Simulation summary

Within PET-OMAD-S (machine-learned potential), Al4Pd2Sc3 [P-6] is found to have an E_form of -0.74 eV per atom.
Within SevenNet-l3i5 (machine-learned potential), SnNiCo2 [P4/mmm] is found to have an E_form of -0.02 eV per atom.
Within HSE06, NiTiSi2 [Cmcm] is found to have an E_form of -0.59 eV per atom.
AlCdLiTe3 [Cm] was studied in PET-MAD-S 1.6 (machine-learned potential), where its E_form equals -0.76 eV per atom.
CrAg4 [P-1] was studied in BEEF-vdW (remark: doubtful: it includes the strain energy of another functional's geometry), where its E_form equals 0.25 eV per atom.
Within HSE06, WTi2B2 [P4/mbm] is found to have an E_form of -0.71 eV per atom.
InIr2Y [P63/mmc] was studied in PBEsol, where its E_form equals -0.39 eV per atom.
AuAgLi8Br6 [Immm] was studied in SG4 (remark: doubtful: it includes the strain energy of another functional's geometry), where its E_form equals -1.11 eV per atom.
Within optB88-vdW, NiCoSi [P63/mmc] (remark: doubtful: it includes the strain energy of another functional's geometry) is found to have an E_form of -0.38 eV per atom.
Be2GeSiSb4 [I-4] was studied in PBEsol, where its E_form equals 0.07 eV per atom.
Within LAK, AlInB2Sb4 [I-42m] is found to have an E_form of 0.27 eV per atom.
Within vdW-DF3-opt1, ZnCuPdSr [R3m] is found to have an E_form of -0.40 eV per atom.